DFT results

Formula & Functional & Remark & σ[E(OH + 2 adjacent trapped e⁻) − E(hydride)] across sites for q = -1 [eV] \\
\hline
hydrogen interstitial (H_i) in amorphous Ga-Sn oxide with Ga:Sn = 1:1 & HSE06 & a learned potential made the glass; not checked against measurements; some of its traps are shallow in r2SCAN, and may ionise in a larger cell & 0.45 \\
interstitial H in a non-crystalline In-Mg-Zn mixed oxide (In:Mg:Zn = 3:1:2 by moles of metal) & HISS & a learned potential made the glass; not checked against measurements; some of its traps are shallow in r2SCAN, and may ionise in a larger cell & 0.51 \\